Cu<sub>6</sub>Zn(10-11) [#148], 12.7 Å thick film | LDA (remark: doubtful: it includes the strain energy of another functional's geometry) | surface energy σ: 2.06 J/m^2
HfZrVS6 [Cm], sheet, 2 layers | rVV10 | average DOS within approximately ±0.2 eV of the Fermi level: 0.439 states/eV per atom | electron spin polarization in an energy window around E<sub>F</sub>: 99.42 % | largest on-site spin moment: 1.021 μB
Cs2GeF2Cl4 [I4/mmm], Ga substituting for Ge, 1 in 4 | r2SCAN+rVV10 (remark: doubtful) | total spin moment m<sub>s</sub> of the cell: 0.422 μB | largest on-site spin moment: 0.044 μB
Sc<sub>4</sub>BiTe<sub>2</sub>Se [#10], Se-site S (S<sub>Se</sub>), substitution level 1/4 | r²SCAN | substitution energy: -0.61 eV
Ba2PdAu6Si [R-3m], (11-20) surface, 9.9 Å film | BEEF-vdW | average DOS within approximately ±0.2 eV of the Fermi level: 0.270 states/eV per atom
Cu5Ge [Cmmm] | PBEsol | lowest zone-centre optic mode frequency (negative when imaginary): 130.8 cm^-1
Ti<sub>2</sub>Ir<sub>2</sub>CoCuAl<sub>2</sub> [#115] | r²SCAN | lattice parameter a: 4.262 angstrom | lattice parameter c: 6.033 angstrom
FrKCl<sub>2</sub> [#166] | r2SCAN+D3(BJ) | formation energy: -2.25 eV/atom
BaTiSe3 [P3m1], (11-20) surface, 9.0 Å film | MS2 | valence band maximum below the vacuum level: 4.02 eV
Sc4IrNi2 [R-3m] | mBEEF | average DOS within approximately ±0.2 eV of the Fermi level: 0.473 states/eV per atom
ScAu<sub>2</sub>Zn [#225] | r²SCAN | average DOS within approximately ±0.2 eV of the Fermi level: 0.466 states/eV per atom | Fermi-surface average of v<sub>F</sub>: 7.712 10⁵ m/s
InGa<sub>5</sub>AsSb<sub>5</sub> [#3] | r²SCAN | calculated widest gap in the density of states around E<sub>F</sub>: 0.219 eV | calculated occupied-unoccupied gap: 0.219 eV
V<sub>5</sub>Cr<sub>4</sub> [#139] | r²SCAN | average DOS within approximately ±0.2 eV of the Fermi level: 0.966 states/eV per atom
RuPt<sub>12</sub>Pd<sub>3</sub> [#123], neutral interstitial C (C<sub>i</sub>), supercell size: 32 atoms | r²SCAN | average DOS within approximately ±0.4 eV of the Fermi level: 1.387 states/eV per atom
NiBi<sub>2</sub>O<sub>6</sub>(001) [#136], 4.9 Å thick film | PBEsol | WF: 5.20 eV
Ca<sub>4</sub>Au<sub>5</sub>In(110) [#123], 7.6 Å thick film | r²SCAN | WF: 3.12 eV
PdSnF<sub>6</sub> [#148], Sn-site Pb (Pb<sub>Sn</sub>), substitution level 1/4 | r²SCAN | lattice parameter a: 5.137 angstrom | lattice parameter c: 15.18 angstrom | mean dopant–neighbour distance over the 6 closest atoms: 2.418 angstrom | change in cell volume per atom: -1.220 %
Zr<sub>4</sub>PtAg(110) [#123], 9.4 Å thick film | PBEsol | surface energy σ: 1.87 J/m^2
HfW<sub>2</sub>O<sub>8</sub> [#164], two-dimensional (2D) nanosheet, layer number N = 1 | HSE06+D3 | CBM depth below vacuum: 4.78 eV
Sc<sub>2</sub>Zn<sub>2</sub>Sn [#127] | PET-MAD-S 1.6 (machine-learned potential) | volume: 19.6 A^3/atom
Sc<sub>6</sub>Ge<sub>2</sub>PTe<sub>3</sub>(010) [#12], 5.9 Å thick film | HSE06 | WF: 4.05 eV
Fe<sub>5</sub>Co<sub>3</sub>B<sub>8</sub> [#8], Fe-site Mn (Mn<sub>Fe</sub>) (site 2 of 4), substitution level 1/10 | PBEsol | average DOS within approximately ±0.4 eV of the Fermi level: 0.729 states/eV per atom | electron spin polarization in an energy window around E<sub>F</sub>: -53.76 % | total spin moment m<sub>s</sub> of the cell: 11.31 μB | largest on-site spin moment: 1.600 μB
MgZnBi, neutral Zn vacancy in a sheet, 24-atom cell | r²SCAN | separation of the outermost nuclei along the surface normal: 4.672 angstrom | maximum displacement of a host atom from its unrelaxed position: 0.367 angstrom
NaRhSe2 [R3m] | PBEsol (remark: doubtful) | static dielectric constant: 19.2